Calculated properties

We ran DD-RSH-CAM on Rh on the Ga site in wurtzite GaN (P6₃mc, No. 186) and found that its distance from the Rh atom to its nearest neighbour, N (charge +2) is 1.89 Å, its displacement of the Rh atom from the lattice site (charge +2) is 0.05 Å, its distance from the Rh atom to its nearest neighbour, N (charge +1) is 1.94 Å, its displacement of the Rh atom from the lattice site (charge +1) is 0.08 Å, its distance from the Rh atom to its nearest neighbour, N (charge 0) is 1.99 Å and its displacement of the Rh atom from the lattice site (charge 0) is 0.03 Å.